DFT results

cubic intermetallic MnBe [Pm-3m, no. 221] by r2SCAN → total magnetic moment per atom 1.39 μB per atom